DFT results

Q: What does MVS give for Au6Sn2Bi3Sb (Amm2) (+1.6% uniaxial strain along [001])?
A: The calculated band-gap energy is 0.0 eV.

Task: estimate the r2SCAN50 result for Sn4S2SeTe (R3m, No. 160) (remark: doubtful).
Answer: calculated direct band gap 1.557 eV

Q: What does HISS give for Mo7Ru (Im-3m, No. 229)?
A: The incompressibility is 305 GPa.

Task: estimate the PET-MAD-S 1.6 (machine-learned potential) result for Li2LaRh (Cmcm, No. 63).
Answer: ΔE_f -0.3 eV/atom

Task: estimate the PBEsol result for LaCo (P6_3/mmc, No. 194) (+1% biaxial strain in the (0001) plane).
Answer: lattice parameter along the a axis 4.709 Å, c-axis lattice parameter 4.534 Å, density ρ 7.544 g/cm3, mean NN distance 2.607 Å, shortest bond length from Co to its first coordination sphere 2.267 Å and longest Co–neighbour distance in the first coordination sphere 2.267 Å

Q: What does PBEsol give for Rh2CoAs (I4/mmm, No. 139)?
A: The element-resolved orbital moment for the most magnetic element is 0.124 μ_B.

Task: estimate the PBEsol result for MgHgTe2 (Pmn2_1, No. 31) (+1.5% uniaxial strain along [010], other dimensions held).
Answer: electron band mass 0.07 m_e

Q: What does HSE06 give for YBiO4 (I4_1/amd, No. 141) (-2.4% biaxial strain in the (001) plane)?
A: The calculated direct band gap is 2.432 eV.

Q: What does PET-OMat-S (machine-learned potential) give for TiMoAlC (P-3m1, No. 164)?
A: The incompressibility is 157 GPa.

Task: estimate the PBEsol result for NaBaSnNbO6 (F-43m, No. 216).
Answer: volume 13 Å³/atom

Task: estimate the WC result for Na2LaBiSe4 (P2/m, No. 10) (remark: doubtful: it includes the strain energy of another functional's geometry).
Answer: ΔE_f -1.3 eV/atom

Task: estimate the r2SCAN result for ThCr2Si2-type BaRu2As2.
Answer: volume 22 Å³/atom

Q: What does r2SCAN give for Nb2TiN3 (Immm, No. 71) (+1.5% biaxial strain in the (100) plane)?
A: The lattice parameter along the a axis is 3.017 Å, the lattice constant b is 4.413 Å, the c-axis lattice parameter is 9.472 Å, the density ρ is 7.261 g/cm3, the mean NN distance is 2.155 Å and the shortest bond length from Nb to its first coordination sphere is 2.215 Å.

Q: What does r2SCAN give for Ti2HfMoC4 (C2/m)?
A: The incompressibility is 278 GPa.

Q: What does PBEsol give for CaCu2O3 (Pmmn, No. 59) (-1.5% uniaxial strain along [100])?
A: The density of states within about 0.4 eV of the Fermi energy is 0.282 states/eV per atom, the strain energy E_s is 1.336 meV per atom and the uniaxial stress (tension positive) is -2.287 GPa.

Q: What does GW (G₀W₀@r2SCAN) give for CuNbO3 (P2_1/c, No. 14) (-2% biaxial strain in the (001) plane)?
A: The calculated band-gap energy is 1.1 eV.
As measured, unstrained CuNbO3 (C2/m) has a band gap of 2.0 eV (approximate value).

Task: estimate the vdW-DF result for Ta6W5Nb (Immm, No. 71) (-1.5% biaxial strain in the (001) plane).
Answer: calculated band-gap energy 0.0 eV

Task: estimate the r2SCAN+rVV10 result for Li2ReCl6 (P-31m) (on the lattice of Li2ReBr6).
Answer: G_Hill 4.12 GPa, isotropic Young's modulus in the Voigt–Reuss–Hill (VRH) scheme 8.99 GPa, stiffness matrix element C11 25.54 GPa, stiffness matrix element C12 5.55 GPa, stiffness matrix element C13 -1.99 GPa and stiffness matrix element C33 1.77 GPa

Task: estimate the PBEsol result for Nb2Ru3IrCo2 (Pmm2, No. 25) (at 10 GPa).
Answer: density of states within about 0.2 eV of the Fermi energy 0.925 states/eV per atom

Q: What does rVV10 give for Ca2NiO3Br (P4/nmm, No. 129)?
A: The incompressibility is 57 GPa.

Q: What does r2SCAN give for SrCaHf2O6 (I-42m)?
A: The lattice parameter along the a axis is 5.663 Å, the c-axis lattice parameter is 8.229 Å, the density ρ is 7.308 g/cm3 and the mean NN distance is 2.159 Å.

Task: estimate the r2SCAN+SOC result for InGa2BSb4 (R3m, No. 160).
Answer: density of states within about 0.2 eV of the Fermi energy 0.054 states/eV per atom

Q: What does PBEsol give for Pb3Se4 (C2/m, No. 12)?
A: The density of states within about 0.2 eV of the Fermi energy is 0.500 states/eV per atom.

Q: What does PBEsol give for Cs8SeSTe2 (P2/m, No. 10)?
A: The volume is 51 Å³/atom.